DFT results

The reaction Hf(NMe2)4 → C8H23HfN4* + H* (by C-H scission; Hf(NMe2)4 = tetrakis(dimethylamido)hafnium) at a full inhibitor layer of 2,2,6,6-tetramethyl-3,5-heptanedione (enol) (bound by Hthd → C11H19O2* + ½ H2; 1.3 per nm²), less one molecule per cell, on bare tungsten(110) (lateral cell area: 1.48 nm²) was studied in r2SCAN+rVV10, where its qB(reacting W, TS) from Bader charge analysis equals 0.19 e, its qB(reacting C, TS) from Bader charge analysis equals 0.16 e and its qB(reacting H, TS) from Bader charge analysis equals -0.15 e.